Computed values

When intermetallic Ba<sub>4</sub>Au<sub>9</sub>Al<sub>13</sub> [P-6m2] is calculated with r2SCAN, the ω<sub>p</sub> is 3.65 eV, the Fermi-surface rms average of v<sub>F</sub> is 5.07 ×10⁵ m/s, the λ × ρ<sub>0</sub> is 19.8 ×10⁻¹⁶ Ω m², the lowest plasma frequency ω<sub>p</sub> is 2.48 eV, the max. plasma freq. is 5.26 eV and the ρ<sub>0λ</sub> along the best axis is 10.0 ×10⁻¹⁶ Ω m². We ran r²SCAN+rVV10 on Tl<sub>3</sub>VSb<sub>3</sub>Se<sub>8</sub> [R-3m] and found that its magnetic moment per atom is 0.00 μ_B/atom.